{"compound": "Si-I", "system": "platinum–fluorine defect pair (Pt_Si–F_i), charge 0, spin 1/2, about Cs symmetry, nucleus: Si with 4 Si at 2.35 to 2.37 Å, 3.81 Å from the atom with the most spin, mean of 2 alike", "method": "r²SCAN on HSE06 geometries", "remark": "sensitive to the k-mesh; the isotropic part lacks core polarization", "isotropic HFCC of ²⁹Si [MHz]": -28.5, "²⁹Si anisotropic HFCC A_aniso (A∥ = A_iso + 2A_aniso) [MHz]": -3.39}
{"compound": "indium gallium oxide (amorphous, 2 In per 1 Ga)", "system": "Ga atom (bonded to 5 O at 1.87 to 1.96 Å), quenched, defect-free, sample ID 1", "method": "r²SCAN with semicore states", "remark": "such values missed their lab check; a learned potential made the glass", "C_Q(⁷¹Ga) [MHz]": 13.8}
{"compound": "gas-phase reaction VBr4 + NH3 → VBr3(NH2) + HBr", "method": "CCSD(T)//PBE0-D3(BJ)", "remark": "not checked against measurements", "reaction enthalpy at 298 K [kJ/mol]": 30.9}
{"compound": "In(OH) + H⁺ + 2e⁻ channel in the electron ionization of gas-phase InH(OH)", "method": "B2GP-PLYP-D3(BJ)//ωB97X-D3(BJ)", "remark": "not checked against measurements", "minimum energy thermochemically required for the reaction at 0 K [eV]": 14.31}
{"compound": "one zinc atom on an unsupported 1T-PtSe2 monolayer with two selenium vacancies, one on each side, at the closest possible distance", "method": "r²SCAN+rVV10", "remark": "not checked against measurements; leaving the opening costs more", "cross-layer diffusion barrier starting at the landing site [eV]": 0.68}
{"compound": "am-Al2O3 with a surface OH concentration of 7.2 per nm²", "system": "surface O atom (bonded to 2 H and Al; donating an H bond to Cl; 0.2 Å below the adsorbate-free surface's top heavy atom) beside reacted SiMe3Cl (split into C3H9Si (on O) and Cl (with no bond to the surface)), coverage 0.90 × 10¹⁴ cm⁻²", "method": "r²SCAN on r²SCAN+rVV10 geometries", "remark": "one small patch, and a learned potential made the glass; the surface is metastable, as it has a lower form; other products may be lower", "Bader effective charge of oxygen in the ground state [e]": -1.40, "atoms-in-molecules (AIM) charge on O with the core vacancy present and its charge counted [e]": -1.01}
{"compound": "amorphous SiO2 film surface with an areal OH density of 4.1/nm²", "system": "reaction O-H* + Mo(C6H6)2 → O-Mo(C6H6)(C6H6·H)* at a full inhibitor layer of acetic acid (bound by AcOH + OH* → C2H3O2* + H2O; 3.4 per nm²), less one molecule per cell,, surface cell area 1.45 nm², p = 10 Pa", "method": "transition-state theory on rev-vdW-DF2//r²SCAN+rVV10", "remark": "not checked against measurements; a spectator ligand has slipped on or left its metal; a structure isn't fully relaxed; an unconfirmed saddle; one patch of a glass that a learned potential made; the product can fall back, so it assumes a further step that takes 1 s; the slab has a lower form; with estimated vibrations", "log10 of the site-normalised net rate (s⁻¹) at 150 °C, parallel reactions not considered": -21.2, "log10 of the site-normalised net rate (s⁻¹) at 250 °C, parallel reactions not considered": -19.8, "log10 of the site-normalised net rate (s⁻¹) at 350 °C, parallel reactions not considered": -18.9}
{"compound": "a free-standing (001) film of 6 cation layers cut from polar orthorhombic (Pca21) ZrO2", "system": "polar axis c, at -1.5% biaxial strain, bare, faces named by its polarization as cut", "method": "HSE06 on r²SCAN+rVV10 geometries", "remark": "not checked against measurements", "total energy of the uncleaved crystal at matching strain relative to that of undeformed monoclinic bulk (space group P21/c) [meV per cation]": 81.1}
{"compound": "clean Cu(111) surface", "system": "inhibitor layer of butylamine (bound by BuNH2 → C4H10N* + ½ H2), in-plane cell area 1.48 nm²", "method": "r²SCAN+rVV10", "remark": "this method missed its lab check on layers' densities and losses", "stepwise reaction energy per added molecule for a coverage increase from 0 to 0.7 molecules/nm² [eV]": -0.40, "stepwise reaction energy per added molecule for a coverage increase from 0.7 to 1.3 molecules/nm² [eV]": -0.44, "stepwise reaction energy per added molecule for a coverage increase from 1.3 to 2 molecules/nm² [eV]": -0.54, "stepwise reaction energy per added molecule for a coverage increase from 2 to 2.7 molecules/nm² [eV]": -0.46, "stepwise reaction energy per added molecule for a coverage increase from 2.7 to 3.4 molecules/nm² [eV]": -0.39, "stepwise reaction energy per added molecule for a coverage increase from 3.4 to 4 molecules/nm² [eV]": -0.48}
{"compound": "gaseous RhMeCl2", "system": "name: dichloro(methyl)rhodium", "method": "binary-encounter-Bethe (BEB) theory on Hartree-Fock orbitals with an ωB97M-V threshold", "remark": "not checked against measurements; Hartree-Fock's electronic state may differ from DFT's; a ground state's spin is unsure", "maximum total electron-impact ionization cross section [Å²]": 13.3, "position of the maximum in the electron ionisation cross-section [eV]": 76}
{"compound": "indium zinc oxide (amorphous, 2 In per 1 Zn)", "system": "In atom (neighbours O at 2.08, 2.18, 2.22, 2.26 and 2.28 Å; nearest metal In at 3.01 Å; 1.88 Å from the defect) at an O vacancy (charge +1; the missing O was bonded to 3 In; nearest metals In at 1.5 Å, In at 1.9 Å, In at 3.4 Å, Zn at 3.5 Å and In at 3.5 Å)", "method": "LAK on r²SCAN geometries", "remark": "a learned potential made the glass; it may ionize in a larger cell; this form is never the stable one in HSE06", "site-projected s spin magnetisation (PAW sphere) [electrons]": 0.028, "p spin population ρ_p inside the atom's PAW sphere [electrons]": 0.035, "d spin density integrated over the atom's PAW sphere [electrons]": 0.012}
{"compound": "OH/4H-SiC(0001) (1 OH per surface Si site)", "system": "etch step (*C)3Si(OH) + HBr(g) → (*C)3SiBr + H2O(g) (HBr replacing OH), A_cell = 0.98 nm²", "method": "r²SCAN+rVV10", "remark": "this method missed its lab check on barriers; a higher saddle may lie on the way; on the hexagonally stacked one of this polytype's two terraces; the saddle covers only a later part of the step; the saddle may be that of another motion", "forward barrier from the adsorbed state [eV]": 2.54, "transition-state energy relative to the separated reactants [eV]": 2.23, "max(E_later − E_earlier) over all pairs of states on the reaction pathway, desorption included [eV]": 2.54}
{"compound": "Si-Si bond cleavage by aqueous HF2⁻ at SiH2-SiH2 in the SiH2(SiH2)4 ring cluster model of amorphous silicon", "system": "associative attack at 1 molar etchant, with 3 more water molecules included explicitly", "method": "LC-ωPBE-D3(BJ)/SMD//B3LYP-D4", "remark": "this method missed its lab check; rough, as its top isn't a saddle", "free energy of activation ΔG_act (25 °C, max. rise from reactants or any prior minimum) [kJ/mol]": 105.0, "log10 of the per-bond transition state theory rate in s⁻¹ at 25 °C in 1 M etchant": -5.6}
{"compound": "the reaction CHOH* → HCO* + H* on Al-terminated Al3Ti(110)", "method": "harmonic transition-state theory on optB88-vdW//rev-vdW-DF2", "remark": "the same calculation in rev-vdW-DF2 missed its lab check on barriers", "decadic logarithm of the forward rate coefficient in s⁻¹ at 200 °C": 8.1, "decadic logarithm of the forward rate coefficient in s⁻¹ at 300 °C": 8.9, "decadic logarithm of the forward rate coefficient in s⁻¹ at 400 °C": 9.4, "300 °C reverse rate constant per site at unit coverages, log10(k/s⁻¹)": 2.6}
{"compound": "a-In-Zn-O (In:Zn = 1:2) containing an O_i defect", "system": "at a site where it rests at charge 0 as a peroxide ion, with O bonded to Zn at 2.00 Å, Zn at 2.07 Å, In at 2.24 Å, and O bonded to In at 2.19 Å, In at 2.51 Å", "method": "HISS", "remark": "a learned potential made the glass; not checked against measurements, and a related check on crystals missed; a single hole may be bound too weakly; one site in one model; a lower form of another sort isn't counted", "effective two-electron correlation energy (U_eff) [eV]": -1.64}
{"compound": "gas-phase ion-pair formation e⁻ + Sr(allyl)2 → Sr(allyl)⁺ + allyl⁻ + e⁻", "method": "PBE0-D3(BJ)//ωB97X-D3(BJ)", "remark": "not checked against measurements", "minimum energy thermochemically required for the reaction at 0 K [eV]": 6.87}
{"compound": "reaction Ru(CH2CHCH2)2(cod)(g) + 28 O3(g) → Ru(s) + 14 CO2(g) + 11 H2(g) + 28 O2(g)", "system": "cod: 1,5-cyclooctadiene", "method": "RPBE//rev-vdW-DF2", "remark": "this method missed its lab check, putting depositions too far uphill", "ΔE_rxn (electronic) [eV]": -96.40, "Gibbs free energy of reaction at 200 °C and 1 bar partial pressure of each gas [eV]": -113.72, "Gibbs free energy of reaction at 300 °C and 1 bar partial pressure of each gas [eV]": -117.02, "Gibbs free energy of reaction at 400 °C and 1 bar partial pressure of each gas [eV]": -120.28}
{"compound": "freestanding (111)-oriented Hf0.5Zr0.5O2 thin film 5 cation layers thick, cut from the ferroelectric orthorhombic Pca2_1 phase", "system": "spontaneous polarization along c, Hf/Zr/Hf/Zr plane sequence, top and bottom surfaces each with 1 NH3 added per 45 Å²", "method": "r²SCAN on r²SCAN+rVV10 geometries", "remark": "not checked against measurements; sensitive to the arrangement of H", "vacuum level step across the film (positive-polarization side minus negative-polarization side) [eV]": -1.55}
{"compound": "otherwise clean GaAs(001)-β2(2×4)", "system": "reaction C2H5* → H* + C2H4(g) (β-hydride elimination; the group's β H atom goes to a surface As atom that is bonded to its site) at a threefold atom at the trench's edge and the dimer atom that it bears (Ga-C2H5 and bare As), 2.55 nm² cell", "method": "HSE06-D3(BJ)//r²SCAN+rVV10", "remark": "not checked against measurements", "activation energy [eV]": 1.54, "E_b,rev referenced to the adsorbed products [eV]": 0.44, "max(E_j − E_i) over all states i and later states j of the reaction path, including the desorbed state [eV]": 1.72}
{"compound": "thermal ALD of Al3Sc on Al/Sc-terminated Al3Sc(111) from Sc(Me-amd)Cp2, then Al(CH3)2Cl, then H2", "system": "doses: 10 Pa for 2 s then 100 Pa for 10 s then 100 Pa for 10 s, with 5 s purges, Me-amd: N,N'-dimethylacetamidinate", "method": "a mean-field microkinetic model on RPBE//rev-vdW-DF2 (worse than guessing on published processes)", "remark": "this model missed its lab check; the model has no sink for the precursor's carbon, so any that stays limits growth; saturation is unsure, as dense layers rebuild the surface; etching, with solid C favoured; that may be false, as this functional puts deposition too far uphill; etching may be this functional's error", "net Al GPC at 200 °C [atoms/nm²]": -1.1, "net Sc GPC at 200 °C [atoms/nm²]": -0.38}
{"compound": "monoclinic Ga2O3", "system": "phosphorus dopant on an oxygen site (P_O), charge 0, spin 1/2, on the O site with 3 Ga at a mean 1.91 Å, about Cs symmetry, nucleus: Ga with 3 O at 1.83 to 1.84 Å and 1 P at 2.20 Å, 2.2 Å from the atom with the most spin", "method": "DFT-HSE06", "remark": "this charge is never the stable one; the isotropic part lacks core polarization", "smallest-magnitude principal value of the ⁶⁹Ga hyperfine tensor [MHz]": -46.0, "⁶⁹Ga A-tensor eigenvalue of intermediate magnitude [MHz]": -56.9, "⁶⁹Ga A-tensor eigenvalue of largest magnitude [MHz]": -60.6}
{"compound": "Hf2Si", "space_group": "I4/mcm", "system": "stoichiometric crystal", "method": "r²SCAN + transition-state theory with r²SCAN vibrations", "remark": "this method missed its lab check on diffusion in compounds; a lower path may exist", "E_a of Hf net-transport diffusivity (not tracer) at 300 °C, ∥ c [eV]": 5.98, "base-10 logarithm of the net-transport diffusion coefficient of hafnium along [001], as distinct from its tracer value, in cm²/s at 100 °C": -81.2, "base-10 logarithm of the net-transport diffusion coefficient of hafnium along [001], as distinct from its tracer value, in cm²/s at 300 °C": -53.0, "base-10 logarithm of the net-transport diffusion coefficient of hafnium along [001], as distinct from its tracer value, in cm²/s at 400 °C": -45.2, "D_0,c(Hf), net-transport diffusivity, not tracer [cm²/s]": 0.4, "activation volume for net-transport (non-tracer) diffusion of Hf along the c axis [atomic volumes]": 1.19}
{"compound": "gas-phase reaction TiF4 → TiF3 + F", "method": "r²SCAN-D4//PBE0-D3(BJ)", "bond dissociation enthalpy at 298 K [kJ/mol]": 584.0}
{"compound": "gas-phase dissociative electron attachment e⁻ + Ni(EtCp)H → Ni(EtCp) + H⁻", "method": "r²SCAN-D4//ωB97X-D3(BJ)", "remark": "not checked against measurements", "minimum energy thermochemically required for the reaction at 0 K [eV]": 2.52}
{"compound": "the reaction Ti(CH3NCH2)* → Ti* + CH3NCH2* on Si/Ti-terminated Ti5Si3(0001)", "method": "harmonic transition-state theory on rev-vdW-DF2", "remark": "this method missed its lab check on barriers; the program warned about an electronic state", "300 °C reverse rate constant per site at unit coverages, log10(k/s⁻¹)": 9.8}
{"compound": "NaCl (sodium chloride)", "space_group": "Fm-3m", "system": "cleavage along the (111) plane, cleaved between atomic layers 1.62 Å apart, one surface Na-terminated and the other Cl-terminated", "method": "DFT-r2SCAN", "remark": "may depend on the slab's thickness", "unrelaxed cleavage energy at full separation [J/m^2]": 3.743}
{"compound": "amorphous In-Ga-Zn oxide (In:Ga:Zn = 1:3:2)", "system": "Ga atom (bonded to 4 O; 3.54 Å from the defect) at interstitial H (charge -1; as H on metal; nearest metals Zn at 1.6 Å, In at 2.1 Å, Ga at 2.4 Å, Ga at 3.1 Å and Ga at 3.2 Å)", "method": "LAK on r²SCAN geometries", "remark": "such values missed their lab check; a learned potential made the glass; usually not the lowest form at this charge; includes a lasting rearrangement of the glass", "C_Q(⁷¹Ga) [MHz]": -14.9}
{"compound": "O vacancy in amorphous Ga–Zn–O with a cation ratio Ga:Zn of 5:1", "system": "174-atom supercell, sample 6", "method": "DD-PBE0 + transition-state theory with r²SCAN prefactors", "remark": "a learned potential made the glass; not checked against measurements", "log D (base 10, D in cm²/s) at 100 °C with E_F pinned at the CBM and trapping in the 0 charge state": -50.6, "log D (base 10, D in cm²/s) at 200 °C with E_F pinned at the CBM and trapping in the 0 charge state": -39.8, "log D (base 10, D in cm²/s) at 300 °C with E_F pinned at the CBM and trapping in the 0 charge state": -32.7, "log D (base 10, D in cm²/s) at 400 °C with E_F pinned at the CBM and trapping in the 0 charge state": -27.7}
{"compound": "amorphous InGaZnO_x (In/Ga/Zn molar ratio 1/2/1)", "system": "Ga atom (bonded to 5 O; to 4 O without the defect; 3.77 Å from the defect) at interstitial H (charge -1; as H on metal; nearest metals Ga at 1.6 Å, Zn at 2.1 Å, Ga at 2.7 Å, Ga at 3.1 Å and Ga at 3.2 Å)", "method": "DFT-r2SCAN", "remark": "not checked against measurements; a learned potential made the glass; usually not the lowest form at this charge; includes a lasting rearrangement of the glass; without the cell's charged background, about 0.2 eV higher per unit of positive charge; with the core hole its sign may differ", "initial-state contribution to the Ga 1s binding energy shift from the average over Ga atoms in the defect-free film [eV]": -0.10, "initial-state chemical shift of the Ga 1s XPS binding energy from the same atom's defect-free value [eV]": -0.19}
{"compound": "elementary step SiH3I* + * → SiH3* + I* on C54-TiSi2(111) with Si termination", "method": "harmonic transition-state theory on rev-vdW-DF2", "remark": "this method missed its lab check on barriers; a pose with a barely broken bond is lower; it probably has a faster way to split", "decadic logarithm of the forward rate coefficient in s⁻¹ at 200 °C": 9.7, "decadic logarithm of the forward rate coefficient in s⁻¹ at 300 °C": 10.1, "decadic logarithm of the forward rate coefficient in s⁻¹ at 400 °C": 10.4}
{"compound": "tetragonal P42/nmc Hf0.5Zr0.5O2 with Ga substituting 6.25% of the cation sites and charge-compensating vacancies on 1.56% of the O sites", "system": "polar-phase (111) in-plane lattice, ε_∥ = -2%, this phase in its lowest-energy epitaxial orientation, single quasirandom Hf15Zr15Ga2O63 supercell", "method": "DFT (LDA)", "remark": "not checked against measurements; the tetragonal cell is distorted, and is tetragonal only on average; the cell is held, and may deform if free", "ε_∞ (mean)": 5.26}
{"compound": "amorphous Ga-Zn oxide (Ga:Zn = 1:2)", "system": "Zn atom (neighbours O at 1.91, 1.94, 1.96 and 2.00 Å; H at 1.98 Å; nearest metal Zn at 2.91 Å; 1.98 Å from the defect) at interstitial H (charge 0; as H on metal; nearest metals Zn at 1.8 Å, Zn at 1.8 Å, Zn at 2.0 Å, Zn at 2.6 Å and Ga at 2.8 Å)", "method": "HSE06 on r²SCAN geometries", "remark": "a learned potential made the glass; the structure isn't a minimum in HSE06; this form is never the stable one in HSE06", "site-projected s spin magnetisation (PAW sphere) [electrons]": -0.008, "p spin population ρ_p inside the atom's PAW sphere [electrons]": -0.006, "d spin density integrated over the atom's PAW sphere [electrons]": 0.044}